Relaxed structures from a DFT study of NbAl3 (I4/mmm); D022 structure, under a constant hydrostatic pressure of 4 GPa, in tension along [100]

They can include metastable forms, forms that only their symmetry keeps from distorting, and reference structures, such as a clean host or a free molecule. Many lattices were held, and may come from another functional.

The crystal (NbAl3), relaxed in r2SCAN with its tensile strain held at 1% and its other strains free, under a hydrostatic pressure of 4 GPa:
{"group": "Immm", "cell": {"a": 3.784, "b": 3.836, "c": 8.479}, "sites": [["Al", "2c", 0, 0, 0.5], ["Al", "4j", 0, 0.5, 0.2502], ["Nb", "2a", 0, 0, 0]]}

The crystal (NbAl3), relaxed in r2SCAN with its tensile strain held at 2.5% and its other strains free, under a hydrostatic pressure of 4 GPa:
{"group": "Immm", "cell": {"a": 3.764, "b": 3.893, "c": 8.466}, "sites": [["Al", "2c", 0, 0, 0.5], ["Al", "4j", 0, 0.5, 0.2504], ["Nb", "2a", 0, 0, 0]]}

The crystal (NbAl3), relaxed in r2SCAN with its tensile strain held at 5% and its other strains free, under a hydrostatic pressure of 4 GPa:
{"group": "Immm", "cell": {"a": 3.733, "b": 3.988, "c": 8.451}, "sites": [["Al", "2c", 0, 0, 0.5], ["Al", "4j", 0, 0.5, 0.2509], ["Nb", "2a", 0, 0, 0]]}

The crystal (NbAl3), relaxed in r2SCAN with its tensile strain held at 7.5% and its other strains free, under a hydrostatic pressure of 4 GPa:
{"group": "Immm", "cell": {"a": 3.703, "b": 4.083, "c": 8.443}, "sites": [["Al", "2c", 0, 0, 0.5], ["Al", "4j", 0, 0.5, 0.2515], ["Nb", "2a", 0, 0, 0]]}

The crystal (NbAl3), relaxed in r2SCAN with its tensile strain held at 10% and its other strains free, under a hydrostatic pressure of 4 GPa:
{"group": "Immm", "cell": {"a": 3.672, "b": 4.177, "c": 8.44}, "sites": [["Al", "2c", 0, 0, 0.5], ["Al", "4j", 0, 0.5, 0.2521], ["Nb", "2a", 0, 0, 0]]}

The crystal (NbAl3), relaxed in r2SCAN with its tensile strain held at 12.5% and its other strains free, under a hydrostatic pressure of 4 GPa:
{"group": "Immm", "cell": {"a": 3.636, "b": 4.272, "c": 8.448}, "sites": [["Al", "2c", 0, 0, 0.5], ["Al", "4j", 0, 0.5, 0.2527], ["Nb", "2a", 0, 0, 0]]}

The crystal (NbAl3), relaxed in r2SCAN with its tensile strain held at 17.5% and its other strains free, under a hydrostatic pressure of 4 GPa:
{"group": "Immm", "cell": {"a": 3.389, "b": 4.462, "c": 8.664}, "sites": [["Al", "2c", 0, 0, 0.5], ["Al", "4j", 0, 0.5, 0.2515], ["Nb", "2a", 0, 0, 0]]}

The crystal (NbAl3), relaxed in r2SCAN with its tensile strain held at 16.25% and its other strains free, under a hydrostatic pressure of 4 GPa:
{"group": "Immm", "cell": {"a": 3.536, "b": 4.415, "c": 8.517}, "sites": [["Al", "2c", 0, 0, 0.5], ["Al", "4j", 0, 0.5, 0.253], ["Nb", "2a", 0, 0, 0]]}

The crystal (NbAl3), relaxed in r2SCAN with its tensile strain held at 15% and its other strains free, under a hydrostatic pressure of 4 GPa:
{"group": "Immm", "cell": {"a": 3.578, "b": 4.367, "c": 8.484}, "sites": [["Al", "2c", 0, 0, 0.5], ["Al", "4j", 0, 0.5, 0.2531], ["Nb", "2a", 0, 0, 0]]}

The crystal (NbAl3), relaxed in PBEsol with its tensile strain held at 1% and its other strains free, under a hydrostatic pressure of 4 GPa:
{"group": "Immm", "cell": {"a": 3.776, "b": 3.828, "c": 8.476}, "sites": [["Al", "2c", 0, 0, 0.5], ["Al", "4j", 0, 0.5, 0.2502], ["Nb", "2a", 0, 0, 0]]}

The crystal (NbAl3), relaxed in PBEsol with its tensile strain held at 2.5% and its other strains free, under a hydrostatic pressure of 4 GPa:
{"group": "Immm", "cell": {"a": 3.755, "b": 3.885, "c": 8.463}, "sites": [["Al", "2c", 0, 0, 0.5], ["Al", "4j", 0, 0.5, 0.2505], ["Nb", "2a", 0, 0, 0]]}

The crystal (NbAl3), relaxed in PBEsol with its tensile strain held at 5% and its other strains free, under a hydrostatic pressure of 4 GPa:
{"group": "Immm", "cell": {"a": 3.723, "b": 3.98, "c": 8.45}, "sites": [["Al", "2c", 0, 0, 0.5], ["Al", "4j", 0, 0.5, 0.251], ["Nb", "2a", 0, 0, 0]]}

The crystal (NbAl3), relaxed in PBEsol with its tensile strain held at 7.5% and its other strains free, under a hydrostatic pressure of 4 GPa:
{"group": "Immm", "cell": {"a": 3.691, "b": 4.075, "c": 8.441}, "sites": [["Al", "2c", 0, 0, 0.5], ["Al", "4j", 0, 0.5, 0.2516], ["Nb", "2a", 0, 0, 0]]}

The crystal (NbAl3), relaxed in PBEsol with its tensile strain held at 10% and its other strains free, under a hydrostatic pressure of 4 GPa:
{"group": "Immm", "cell": {"a": 3.658, "b": 4.169, "c": 8.441}, "sites": [["Al", "2c", 0, 0, 0.5], ["Al", "4j", 0, 0.5, 0.2523], ["Nb", "2a", 0, 0, 0]]}

The crystal (NbAl3), relaxed in PBEsol with its tensile strain held at 12.5% and its other strains free, under a hydrostatic pressure of 4 GPa:
{"group": "Immm", "cell": {"a": 3.614, "b": 4.264, "c": 8.457}, "sites": [["Al", "2c", 0, 0, 0.5], ["Al", "4j", 0, 0.5, 0.2528], ["Nb", "2a", 0, 0, 0]]}

The crystal (NbAl3), relaxed in PBEsol with its tensile strain held at 15% and its other strains free, under a hydrostatic pressure of 4 GPa:
{"group": "Immm", "cell": {"a": 3.542, "b": 4.359, "c": 8.504}, "sites": [["Al", "2c", 0, 0, 0.5], ["Al", "4j", 0, 0.5, 0.2527], ["Nb", "2a", 0, 0, 0]]}

The crystal (NbAl3), relaxed in PBEsol with its tensile strain held at 13.75% and its other strains free, under a hydrostatic pressure of 4 GPa:
{"group": "Immm", "cell": {"a": 3.578, "b": 4.311, "c": 8.481}, "sites": [["Al", "2c", 0, 0, 0.5], ["Al", "4j", 0, 0.5, 0.2527], ["Nb", "2a", 0, 0, 0]]}

The crystal (NbAl3), relaxed in PBEsol with its tensile strain held at 17.5% and its other strains free, under a hydrostatic pressure of 4 GPa:
{"group": "Immm", "cell": {"a": 3.145, "b": 4.454, "c": 8.941}, "sites": [["Al", "2c", 0, 0, 0.5], ["Al", "4j", 0, 0.5, 0.2496], ["Nb", "2a", 0, 0, 0]]}

The crystal (NbAl3), relaxed in PBEsol with its tensile strain held at 16.25% and its other strains free, under a hydrostatic pressure of 4 GPa:
{"group": "Immm", "cell": {"a": 3.471, "b": 4.406, "c": 8.564}, "sites": [["Al", "2c", 0, 0, 0.5], ["Al", "4j", 0, 0.5, 0.2521], ["Nb", "2a", 0, 0, 0]]}

The crystal (NbAl3), relaxed in PBEsol with its tensile strain held at 15.62% and its other strains free, under a hydrostatic pressure of 4 GPa:
{"group": "Immm", "cell": {"a": 3.509, "b": 4.382, "c": 8.529}, "sites": [["Al", "2c", 0, 0, 0.5], ["Al", "4j", 0, 0.5, 0.2524], ["Nb", "2a", 0, 0, 0]]}

The crystal (NbAl3), relaxed in PBEsol with its tensile strain held at 14.42% and its other strains free, under a hydrostatic pressure of 4 GPa:
{"group": "Immm", "cell": {"a": 3.559, "b": 4.337, "c": 8.493}, "sites": [["Al", "2c", 0, 0, 0.5], ["Al", "4j", 0, 0.5, 0.2527], ["Nb", "2a", 0, 0, 0]]}

The crystal (NbAl3), relaxed in RPBE with its tensile strain held at 1% and its other strains free, under a hydrostatic pressure of 4 GPa:
{"group": "Immm", "cell": {"a": 3.822, "b": 3.875, "c": 8.574}, "sites": [["Al", "2c", 0, 0, 0.5], ["Al", "4j", 0, 0.5, 0.2502], ["Nb", "2a", 0, 0, 0]]}

The crystal (NbAl3), relaxed in RPBE with its tensile strain held at 2.5% and its other strains free, under a hydrostatic pressure of 4 GPa:
{"group": "Immm", "cell": {"a": 3.801, "b": 3.932, "c": 8.564}, "sites": [["Al", "2c", 0, 0, 0.5], ["Al", "4j", 0, 0.5, 0.2505], ["Nb", "2a", 0, 0, 0]]}

The crystal (NbAl3), relaxed in RPBE with its tensile strain held at 5% and its other strains free, under a hydrostatic pressure of 4 GPa:
{"group": "Immm", "cell": {"a": 3.769, "b": 4.028, "c": 8.548}, "sites": [["Al", "2c", 0, 0, 0.5], ["Al", "4j", 0, 0.5, 0.251], ["Nb", "2a", 0, 0, 0]]}

The crystal (NbAl3), relaxed in RPBE with its tensile strain held at 7.5% and its other strains free, under a hydrostatic pressure of 4 GPa:
{"group": "Immm", "cell": {"a": 3.739, "b": 4.124, "c": 8.54}, "sites": [["Al", "2c", 0, 0, 0.5], ["Al", "4j", 0, 0.5, 0.2515], ["Nb", "2a", 0, 0, 0]]}

The crystal (NbAl3), relaxed in RPBE with its tensile strain held at 10% and its other strains free, under a hydrostatic pressure of 4 GPa:
{"group": "Immm", "cell": {"a": 3.706, "b": 4.22, "c": 8.542}, "sites": [["Al", "2c", 0, 0, 0.5], ["Al", "4j", 0, 0.5, 0.2521], ["Nb", "2a", 0, 0, 0]]}

The crystal (NbAl3), relaxed in RPBE with its tensile strain held at 12.5% and its other strains free, under a hydrostatic pressure of 4 GPa:
{"group": "Immm", "cell": {"a": 3.666, "b": 4.316, "c": 8.553}, "sites": [["Al", "2c", 0, 0, 0.5], ["Al", "4j", 0, 0.5, 0.2527], ["Nb", "2a", 0, 0, 0]]}

The crystal (NbAl3), relaxed in RPBE with its tensile strain held at 15% and its other strains free, under a hydrostatic pressure of 4 GPa:
{"group": "Immm", "cell": {"a": 3.59, "b": 4.412, "c": 8.603}, "sites": [["Al", "2c", 0, 0, 0.5], ["Al", "4j", 0, 0.5, 0.2525], ["Nb", "2a", 0, 0, 0]]}

The crystal (NbAl3), relaxed in RPBE with its tensile strain held at 13.75% and its other strains free, under a hydrostatic pressure of 4 GPa:
{"group": "Immm", "cell": {"a": 3.629, "b": 4.364, "c": 8.576}, "sites": [["Al", "2c", 0, 0, 0.5], ["Al", "4j", 0, 0.5, 0.2527], ["Nb", "2a", 0, 0, 0]]}

The crystal (NbAl3), relaxed in RPBE with its tensile strain held at 17.5% and its other strains free, under a hydrostatic pressure of 4 GPa:
{"group": "Immm", "cell": {"a": 3.181, "b": 4.508, "c": 9.05}, "sites": [["Al", "2c", 0, 0, 0.5], ["Al", "4j", 0, 0.5, 0.2493], ["Nb", "2a", 0, 0, 0]]}

The crystal (NbAl3), relaxed in RPBE with its tensile strain held at 16.25% and its other strains free, under a hydrostatic pressure of 4 GPa:
{"group": "Immm", "cell": {"a": 3.524, "b": 4.46, "c": 8.658}, "sites": [["Al", "2c", 0, 0, 0.5], ["Al", "4j", 0, 0.5, 0.2521], ["Nb", "2a", 0, 0, 0]]}

The crystal (NbAl3), relaxed in RPBE with its tensile strain held at 15.62% and its other strains free, under a hydrostatic pressure of 4 GPa:
{"group": "Immm", "cell": {"a": 3.564, "b": 4.436, "c": 8.622}, "sites": [["Al", "2c", 0, 0, 0.5], ["Al", "4j", 0, 0.5, 0.2524], ["Nb", "2a", 0, 0, 0]]}

The crystal (NbAl3), relaxed in RPBE with its tensile strain held at 14.39% and its other strains free, under a hydrostatic pressure of 4 GPa:
{"group": "Immm", "cell": {"a": 3.612, "b": 4.388, "c": 8.587}, "sites": [["Al", "2c", 0, 0, 0.5], ["Al", "4j", 0, 0.5, 0.2526], ["Nb", "2a", 0, 0, 0]]}
